DFT results

* Ag5 Ni4 Sn3 in P3m1: PW91 (remark: doubtful: it includes the strain energy of another functional's geometry) formation enthalpy 0.08 eV atom⁻¹
* calcite-type AlBO3: optB88-vdW (remark: doubtful: it includes the strain energy of another functional's geometry) formation enthalpy -3.04 eV atom⁻¹
* Cu1 In2 in P-3m1: PET-OMat-S (machine-learned potential) formation enthalpy 0.10 eV atom⁻¹
* Nb3AsP2 in Cm, Cm order with 50% unlike pairs: revTPSS (remark: doubtful: it includes the strain energy of another functional's geometry) formation enthalpy -0.94 eV atom⁻¹
* Al3 C5 Nb3 in P6_3/mmc: PET-MAD-S 1.6 (machine-learned potential) formation enthalpy -0.44 eV atom⁻¹
* Si7 Sn1 in P3m1: TPSS (remark: doubtful: it includes the strain energy of another functional's geometry) formation enthalpy 0.10 eV atom⁻¹
* Ca1 Nb2 O6 Sr1 in P4/mmm: MACE-MPA-0 (machine-learned potential) formation enthalpy -2.86 eV atom⁻¹
* CoAgCu in P3m1: PET-OMat-S (machine-learned potential) formation enthalpy 0.28 eV atom⁻¹
* Ga1 N5 Sc4 in R3m: PET-OMat-S (machine-learned potential) formation enthalpy -1.40 eV atom⁻¹
* Au3 Ni3 Sn2 in Amm2: PET-OMat-S (machine-learned potential) (remark: doubtful: it relaxed to a cell whose proportions differ from the given one's by over 8%) formation enthalpy 0.00 eV atom⁻¹
* C1 Hf1 Mo1 N1 in P3m1: DFT (LDA) formation enthalpy -0.86 eV atom⁻¹
* Mg6 O8 Si1 in P6_3mc: DFT-PBE formation enthalpy -2.11 eV atom⁻¹
* Ge1 Se4 Sn1 in P-3m1: PBE+D3(BJ) formation enthalpy -0.24 eV atom⁻¹
* CaPbHf2O6 in P4/mmm: DFT-PBE formation enthalpy -2.92 eV atom⁻¹
* S2 Se1 Sn2 Te3 V1 in P3m1: PBE+D3(BJ) formation enthalpy -0.31 eV atom⁻¹
* Hf3 N4 Ti1 in Pm-3m: DFT-PBE formation enthalpy -1.71 eV atom⁻¹